We ran transition-state theory on rev-vdW-DF2//r²SCAN+rVV10 on (cyclopentadienyl)tris(dimethylamido)hafnium adsorbed on a full inhibitor layer of benzenethiol (bound by PhSH → C6H5S* + ½ H2; 1.9 per nm²), less one molecule per cell, on clean (0001) surface of ruthenium (1.57 nm² supercell, gas pressure 10 Pa) (remark: not checked against measurements; the inhibitors move aside, over an unknown barrier; with estimated vibrations) and found that its log10 θ<sub>mol</sub>,eq (fractional, non-reactive) at 250 °C is -4.4. When the reaction [C6H6N]* + Ru(EtCp)2 → EtCp* + [C6H6N]Ru(EtCp) (Ru(EtCp)2 = bis(ethylcyclopentadienyl)ruthenium) at a full inhibitor layer of aniline (bound by aniline + OH* → C6H6N* + H2O; 3.3 per nm²) on hydroxylated hexagonal La2O3(0001), with 10.0 OH per nm² (1.20 nm² cell) is calculated with HSE06-D3(BJ)//r²SCAN+rVV10 (remark: not checked against measurements; from a constrained structure, not a true saddle; the slab has a lower form; the surface has many forms, and lower ones may exist), the E<sub>TS</sub> − E(separated reactants) is 5.15 eV and the energy barrier with respect to the adsorbed state is 6.02 eV. When the reaction O-H* + Y(MeCp)3 → O-Y(MeCp)2* + MeCpH (Y(MeCp)3 = tris(methylcyclopentadienyl)yttrium) at a full inhibitor layer of (dimethylamino)trimethylsilane (bound by SiMe3(NMe2) + H* → SiC3H9* + C2H7N; 2.5 per nm²) on amorphous HfO<sub>2</sub> surface with an OH density of 6.7 nm⁻² (1.19 nm² supercell, gas pressure 10 Pa) is calculated with transition-state theory on r²SCAN+rVV10 (remark: not checked against measurements; a surface atom is drawn up, over an unknown barrier; one patch of a glass that a learned potential made; with estimated vibrations), the Arrhenius activation energy for desorption of the gaseous product at 250 °C is 0.60 eV, the log10 of the product desorption prefactor in s⁻¹ (250 °C) is 17.1 and the log10(k<sub>des</sub>/s⁻¹) of the gaseous product at 250 °C is 11.3. When the reaction Ru(dmpd)* + H2 → RuH* + Hdmpd on hydroxylated monoclinic ZrO2(-111), with 4.5 bridging OH per nm², carrying the product of O-H* + Ru(dmpd)2 → O-Ru(dmpd)* + Hdmpd (A = 1.33 nm² per cell) is calculated with r²SCAN+rVV10 (remark: not checked against measurements; includes a rearrangement of the surface; the precursor's own reaction is doubtful), the energy barrier with respect to the adsorbed state is 0.92 eV. We ran transition-state theory on ωB97M-V//r²SCAN+rVV10 on H2 adsorbed on amorphous Si3N4 with 4.3 NH2 and 4.3 NH per nm², carrying the product of N-H* + MoO2(acac)2 → N-MoO2(acac)* + Hacac (2.33 nm² supercell, gas pressure 10 Pa) (remark: not checked against measurements; one patch of a glass that a learned potential made; the precursor's own reaction is doubtful; the reference surface relaxed to a lower form; the slab has a lower form) and found that its log10 θ<sub>mol</sub>,eq (fractional, non-reactive) at 250 °C is -7.3. When the reaction [C6H6N]* + MoO2Cl2 → Cl* + [C6H6N]MoO2Cl at a full inhibitor layer of aniline (bound by aniline + OH* → C6H6N* + H2O; 4.9 per nm²), less one molecule per cell, on hydroxylated wurtzite ZnO(0001) (5.6 bridging OH/nm²) (A = 1.44 nm² per cell) is calculated with HSE06-D3(BJ)//r²SCAN+rVV10 (remark: not checked against measurements; an unconfirmed saddle; the polar slab has an unscreened field), the E<sub>TS</sub> − E(separated reactants) is -0.75 eV and the energy barrier with respect to the adsorbed state is 0.07 eV. When MoCl5 adsorbed on a full inhibitor layer of (dimethylamino)trimethylsilane (bound by SiMe3(NMe2) + H* → SiC3H9* + C2H7N; 2.7 per nm²), less one molecule per cell, on amorphous MoO<sub>3</sub> with 4.1 × 10¹⁴ OH/cm² (model of Mo native oxide) (A = 1.46 nm² per cell) is calculated with HSE06-D3(BJ)//r²SCAN+rVV10 (remark: not checked against measurements; one patch of a glass that a learned potential made), the molecular adsorption energy (negative if bound) is -1.26 eV. We ran transition-state theory on ωB97M-V//r²SCAN+rVV10 on H2 adsorbed on methylated amorphous SiO2 (a model of SiOCH), with 2.8 Si-CH3 and 1.4 OH per nm², carrying the product of O-H* + CoCp(CO)2 → O-Co(CO)2* + CpH (1.45 nm² supercell, gas pressure 10 Pa) (remark: not checked against measurements; a structure isn't fully relaxed; one patch of a glass that a learned potential made; the slab may have a lower form) and found that its log10 θ<sub>mol</sub>,eq (fractional, non-reactive) at 250 °C is -7.7. We ran transition-state theory on rev-vdW-DF2//r²SCAN+rVV10 on (1,3-cyclohexadiene)(p-cymene)ruthenium adsorbed on amorphous Ta<sub>2</sub>O<sub>5</sub> surface with an OH density of 4.7 nm⁻² (A = 1.27 nm² per cell) (remark: not checked against measurements; one patch of a glass that a learned potential made; the slab has a lower form) and found that its activation energy for molecular desorption from the Arrhenius equation at 250 °C is 1.07 eV, its decadic logarithm of the molecular desorption rate constant in s⁻¹ at 150 °C is 6.3, its decadic logarithm of the molecular desorption rate constant in s⁻¹ at 250 °C is 8.7, its decadic logarithm of the molecular desorption rate constant in s⁻¹ at 350 °C is 10.4 and its decadic logarithm of the molecular desorption rate constant in s⁻¹ at 450 °C is 11.6. We ran r²SCAN+rVV10 on the reaction Mo(cht)(CO)3 → MoC10H8O3* (in which its C bonds to the surface's N; Mo(cht)(CO)3 = tricarbonyl(cycloheptatriene)molybdenum) on bare cubic-phase TaN(100) with a distortion (A = 1.54 nm² per cell) (remark: a structure isn't fully relaxed; the ideal slab's distortion is peculiar to this cell) and found that its C–N separation at the saddle point for the bond that forms is 1.82 Å and its lower bound for the imaginary normal-mode frequency of the first-order saddle point is 496 1/cm. When MoF6 adsorbed on a full inhibitor layer of butanethiol (bound by BuSH → C4H9S* + ½ H2; 6.1 per nm²) on bare W(110) (1.48 nm² cell, gas at 10 Pa) is calculated with transition-state theory on r²SCAN+rVV10 (remark: not checked against measurements; each molecule is taken to wait as the bound ion; the adsorbed precursor is ionized, so this holds only at about one per cell; with estimated vibrations), the log10 θ<sub>mol</sub>,eq (fractional, non-reactive) at 400 °C is -0.2. When the reaction GeCl4 → GeCl3* + Cl* on Si0.5Ge0.5(100)-(2×1), with one H on each dimer atom (1.22 nm² cell) is calculated with r²SCAN+rVV10 (remark: this method missed its lab check on barriers; one random arrangement of the alloy; other bonds change too), the energy barrier with respect to the adsorbed state is 1.58 eV and the E<sub>TS</sub> − E(separated reactants) is 1.22 eV. When the reaction RuO4 → RuO3* + O* at a full inhibitor layer of (dimethylamino)dimethyl(octyl)silane (bound by SiMe2(nOct)(NMe2) → SiC12H28N* + ½ H2; 1.1 per nm²), less one molecule per cell, on TiN(100) (clean surface) (1.78 nm² supercell, gas pressure 10 Pa) is calculated with transition-state theory on r²SCAN+rVV10 (remark: not checked against measurements; from a constrained structure, not a true saddle; its electronic state is in doubt; no saddle was found; other bonds change too; with estimated vibrations), the log10(net TOF / s⁻¹) at 150 °C, without competing reactions is 4.3, the log10(net TOF / s⁻¹) at 250 °C, without competing reactions is 4.3 and the log10(net TOF / s⁻¹) at 350 °C, without competing reactions is 4.2. When the reaction Al(iBu)3 → Al(iBu)2* + iBu* (Al(iBu)3 = triisobutylaluminium) at a full inhibitor layer of (dimethylamino)trimethylsilane (bound by SiMe3(NMe2) → SiC5H14N* + ½ H2; 2.0 per nm²), less one molecule per cell, on clean (110) surface of molybdenum (1.54 nm² supercell, gas pressure 10 Pa) is calculated with transition-state theory on r²SCAN+rVV10 (remark: not checked against measurements; with estimated vibrations), the activation energy for reaction out of the adsorbed state from the Arrhenius equation at 250 °C is 0.17 eV, the log10(ν / s⁻¹) of the reaction out of the adsorbed state at 250 °C is 13.1, the log10(k/s⁻¹) from the adsorbed state at 250 °C is 11.4, the log10 of the reverse rate constant in s⁻¹ at 250 °C is 6.6 and the lg of the reactive collision probability at the surface at 250 °C is 0.0. When the reaction Ru(tmm)(CO)3 → Ru(tmm)(CO)2* + CO (Ru(tmm)(CO)3 = tricarbonyl(trimethylenemethane)ruthenium) at a full inhibitor layer of butanethiol (bound by BuSH + OH* → C4H9S* + H2O; 5.7 per nm²) on native cobalt oxide, modelled as wurtzite CoO(0001) with 5.7 bridging OH/nm² (1.40 nm² supercell, gas pressure 10 Pa) is calculated with transition-state theory on rev-vdW-DF2//r²SCAN+rVV10 (remark: not checked against measurements; a structure isn't fully relaxed; from a constrained structure, not a true saddle; the final products' energy is unknown; this method nearly closes the oxide's gap; with estimated vibrations), the log10(net TOF / s⁻¹) at 150 °C, without competing reactions is -87.0, the log10(net TOF / s⁻¹) at 250 °C, without competing reactions is -70.5 and the log10(net TOF / s⁻¹) at 350 °C, without competing reactions is -59.2. When the reaction [C7H5O2]* + HfCl4 → Cl* + [C7H5O2]HfCl3* at a full inhibitor layer of benzoic acid (bound by PhCOOH → C7H5O2* + ½ H2; 5.4 per nm²) on clean (111) surface of copper (1.48 nm² supercell, gas pressure 10 Pa) is calculated with transition-state theory on optB88-vdW//r²SCAN+rVV10 (remark: not checked against measurements; a chelated product may be lower; an inhibitor lifts off the surface, over an unknown barrier; from a constrained structure, not a true saddle; includes a rearrangement of the surface; the top may be a constrained point on the way into the layer; with estimated vibrations), the log10 of the reverse rate constant in s⁻¹ at 250 °C is -5.5. We ran HSE06-D3(BJ)//r²SCAN+rVV10 on the reaction MoO2(acac)* + H2 → MoHO2* + Hacac on Cu2O(100) with 5.6 bridging OH per nm² (a model of copper's native oxide), carrying the product of O-H* + MoO2(acac)2 → O-MoO2(acac)* + Hacac (A = 1.43 nm² per cell) (remark: not checked against measurements; the precursor's own reaction is doubtful) and found that its energy barrier with respect to the adsorbed state is 1.24 eV, its E<sub>TS</sub> − E(separated reactants) is 1.10 eV, its ΔE<sub>r</sub> for forming the adsorbed products from the non-interacting reactants is 0.49 eV, its reaction energy from the separated reactants to the separated products is 1.31 eV and its by-product desorption energy is 0.82 eV. We ran ωB97M-V//r²SCAN+rVV10 on (cyclopentadienyl)indium adsorbed on a full inhibitor layer of aniline (bound by aniline + OH* → C6H6N* + H2O; 4.5 per nm²), less one molecule per cell, on amorphous Al2O3 with 7.2 OH per nm² (1.11 nm² cell) (remark: not checked against measurements; one patch of a glass that a learned potential made; the slab has a lower form) and found that its molecular adsorption energy (negative if bound) is -0.49 eV. We ran transition-state theory on rev-vdW-DF2//r²SCAN+rVV10 on the reaction C6H6N* + H2 → aniline + H* at a full inhibitor layer of aniline (bound by aniline + OH* → C6H6N* + H2O; 3.8 per nm²) on model ruthenium native oxide, disordered RuO<sub>2</sub> on Ru(0001), OH density 3.8 per nm² (1.57 nm² supercell, gas pressure 10 Pa) (remark: r2SCAN+rVV10 missed its lab check on layers' densities and losses; its electronic state is in doubt; one patch of a glass that a learned potential made) and found that its log10(net TOF / s⁻¹) at 150 °C, without competing reactions is -4.5, its log10(net TOF / s⁻¹) at 250 °C, without competing reactions is -3.2, its log10(net TOF / s⁻¹) at 350 °C, without competing reactions is -2.3 and its log10(net TOF / s⁻¹) at 450 °C, without competing reactions is -1.7. When the reaction CoCp(CO)2 → Co(CO)2* + C5H5* (CoCp(CO)2 = dicarbonyl(cyclopentadienyl)cobalt) at a full inhibitor layer of (dimethylamino)trimethylsilane (bound by SiMe3(NMe2) → SiC5H14N* + ½ H2; 2.0 per nm²), less one molecule per cell, on clean (0001) surface of cobalt (1.47 nm² supercell, gas pressure 10 Pa) is calculated with transition-state theory on rev-vdW-DF2//r²SCAN+rVV10 (remark: not checked against measurements; from a constrained structure, not a true saddle; other bonds change too; with estimated vibrations), the log10(k/s⁻¹) from the adsorbed state at 250 °C is 1.5.